First-principles data

Task: estimate the r²SCAN+D3(BJ) result for a freestanding sheet of Br$_2$OY$_2$ (C2/m) (layer count 1).
Answer: computed smallest valence-to-conduction band gap at the same k-point 0.271 eV